DFT results

isolated Ru adatom on a pseudomorphic Pd monolayer on Mo(110) by r2SCAN+rVV10 (remark: the added element's arrangement is assumed) -> nearest Pd neighbor distance at the minimum-energy binding site 2.52 Å, height h at the preferred adsorption site, above the top atom of the clean surface 1.77 Å, Bader charge q in the most favorable site 0.21 e, absolute Hirshfeld spin moment of the adatom at its most stable site 2.78 μ_B
single adsorbed palladium atom on a pseudomorphic palladium double layer supported on Ru(0001) by r2SCAN+rVV10 (remark: the added element's arrangement is assumed) -> nearest-neighbour distance to Pd at the saddle point for the most facile hop 2.52 Å, elevation above the unadsorbed surface's outermost atom at the activated state of the easiest hop 2.00 Å, q_Bader at the saddle point of the easiest hop 0.06 e, adatom local spin magnetic moment, magnitude, by Hirshfeld analysis at the saddle of the minimum-barrier hop 0.17 μ_B
lone Au ad-atom on Pd(111) by DFT (PBEsol) -> nearest Pd neighbor distance at the minimum-energy binding site 2.63 Å, height h at the preferred adsorption site, above the top atom of the clean surface 2.04 Å, Bader charge q in the most favorable site -0.10 e, absolute Hirshfeld spin moment of the adatom at its most stable site 0.00 μ_B, hcp-hollow energy minus fcc-hollow energy 0.076 eV